Calculated properties

Si-I, C in an interstitial position adjacent to a substitutional Ge impurity, charge -1, spin 1/2, about Cs symmetry, nucleus: Si with 4 Si at 2.36 to 2.43 Å, 5.72 Å from the atom with the most spin
functional: DD-PBE0 on HSE06 geometries
remark: the isotropic part lacks core polarization
isotropic hyperfine constant a(²⁹Si): -68.7 MHz
b(²⁹Si) (A∥ = a + 2b): -3.53 MHz

β-Si3N4, Y dopant on a Si site, charge +1, spin 1, about Cs symmetry, nucleus: Si with 4 N at 1.70 to 1.78 Å, 1.78 Å from the atom with the most spin
functional: HSE06
remark: the isotropic part lacks core polarization
isotropic hyperfine constant a(²⁹Si): 21.2 MHz
b(²⁹Si) (A∥ = a + 2b): -0.76 MHz

4H-SiC in P63mc, P on Si's site next to a vacancy of C, 4H polytype, charge 0, spin 1/2, on the quasi-cubic site of C and the quasi-cubic site of Si, about Cs symmetry, nucleus: Si with 3 C at 1.89 to 1.98 Å, 3.01 Å from the atom with the most spin, mean of 2 alike
functional: HSE06
remark: the isotropic part lacks core polarization
isotropic hyperfine constant a(²⁹Si): -44.2 MHz
b(²⁹Si) (A∥ = a + 2b): -7.94 MHz